Computed values

rutile titania, substitutional Pd on the Ti site (Pd_Ti), charge +2, spin 1, about Cs symmetry, nucleus: Ti with 6 O at 1.81 to 2.14 Å, 2.14 Å from the atom with the most spin
functional: HSE06
remark: not checked against measurements; a lower, rearranged state exists
quadrupole coupling eQVzz/h of ⁴⁷Ti: 20.4 MHz
field-gradient asymmetry η: 0.58